First-principles data

formula & space group & case & functional & remark & result \\
\hline
RbTe$_2$O$_6$ & Fd$\bar{3}$m & r2SCAN structure & LAK & its Fermi surface is small, so slight doping could change this greatly & ρ₀λ product (constant mean free path approximation) 161 ×10⁻¹⁶ Ω m² \\
intermetallic La$_5$Ni$_6$In$_{11}$ & Cmmm & r2SCAN structure, axes c < a < b & LAK & - & a-axis ρ₀λ figure of merit in the constant-mean-free-path approximation 88.7 ×10⁻¹⁶ Ω m²; (ρ₀λ)_b, constant mean free path 106 ×10⁻¹⁶ Ω m²; ρ₀λ product along c (constant mean free path approximation) 23.2 ×10⁻¹⁶ Ω m²; constant-mean-free-path ρλ (harmonic mean over the three principal axes) 46.9 ×10⁻¹⁶ Ω m² \\
intermetallic LaAl$_4$ & I4/mmm & r2SCAN structure & r2SCAN + spin-orbit coupling & - & a-axis ρ₀λ figure of merit in the constant-mean-free-path approximation 15.1 ×10⁻¹⁶ Ω m²; ρ₀λ product along c (constant mean free path approximation) 10.9 ×10⁻¹⁶ Ω m²; constant-mean-free-path ρλ (harmonic mean over the three principal axes) 13.4 ×10⁻¹⁶ Ω m² \\
Lu$_4$B$_3$C$_4$ & P$\bar{1}$ & r2SCAN structure, axes a < b < c & PBEsol & - & constant-mean-free-path ρλ (harmonic mean over the three principal axes) 23.7 ×10⁻¹⁶ Ω m² \\
magnesium cobalt germanide (MgCo$_6$Ge$_6$) & P6/mmm & r2SCAN structure & PBEsol & - & a-axis ρ₀λ figure of merit in the constant-mean-free-path approximation 51.9 ×10⁻¹⁶ Ω m²; ρ₀λ product along c (constant mean free path approximation) 7.26 ×10⁻¹⁶ Ω m²; constant-mean-free-path ρλ (harmonic mean over the three principal axes) 17.0 ×10⁻¹⁶ Ω m² \\
strontium nickel germanide (SrNiGe) & Pnma & r2SCAN structure, axes b < a < c & LAK & - & a-axis ρ₀λ figure of merit in the constant-mean-free-path approximation 57.3 ×10⁻¹⁶ Ω m²; (ρ₀λ)_b, constant mean free path 19.7 ×10⁻¹⁶ Ω m²; ρ₀λ product along c (constant mean free path approximation) 23.8 ×10⁻¹⁶ Ω m²; constant-mean-free-path ρλ (harmonic mean over the three principal axes) 27.2 ×10⁻¹⁶ Ω m² \\
SrPt2Cd4 & P42/mnm & r2SCAN structure & HSE06 & - & a-axis ρ₀λ figure of merit in the constant-mean-free-path approximation 17.5 ×10⁻¹⁶ Ω m²; ρ₀λ product along c (constant mean free path approximation) 11.6 ×10⁻¹⁶ Ω m²; constant-mean-free-path ρλ (harmonic mean over the three principal axes) 14.9 ×10⁻¹⁶ Ω m² \\
L12 Pb$_3$La & - & r2SCAN structure & r2SCAN & - & ρ₀λ product (constant mean free path approximation) 10.6 ×10⁻¹⁶ Ω m² \\